DFT results

## m-ZrO2, Ta–Cl defect pair (Ta_Zr–Cl_O), charge 0, spin 1, on the O site with 3 Zr at a mean 2.09 Å, about C1 symmetry, nucleus: Zr with 7 O at 2.05 to 2.28 Å, 3.19 Å from the atom with the most spin
r2SCAN on HSE06 geometries results
remark: not checked against measurements; the sign means little, as η is near 1
e²qQ/h (⁹¹Zr): -10.2 MHz